First-principles data

Compound & Symmetry & System & Theory & Result & experiment \\
\hline
LaCu2Sn2 & P4/nmm & (112) surface & RPBE & ΔE_H (RPBE) -0.39 eV & - \\
orthorhombic GaRhCl₆ & Fdd2, No. 43 & - & r2SCAN & calculated energy gap 2.2 eV & - \\
−1%-strained In₄P₃Sb & - & - & PBEsol & energy relative to the constituent binaries 41.3 meV per atom & - \\
trigonal Mg₂GaB₃ & P3m1, No. 156 & spin polarization neglected & r2SCAN & mean atomic volume 12 Å3/atom & - \\
orthorhombic PaC (protactinium monocarbide) & Pmmm, No. 47 & - & r²SCAN+rVV10 & magnetic moment per atom 0.0 Bohr magnetons per atom & - \\
monoclinic PdPtCu & C2/m, No. 12 & - & r2SCAN & mean atomic volume 14 Å3/atom & - \\
rhombohedral YHCl & R-3m, No. 166 & - & r²SCAN+rVV10 & formation energy -1.7 eV atom⁻¹ & - \\
tetragonal tungsten disilicide & I4/mmm, No. 139 & - & r2SCAN & formation energy -0.3 eV atom⁻¹ & formation enthalpy -92 kJ/mol, or -0.318 eV/atom (MoSi2-type, C11b, 298 K) \\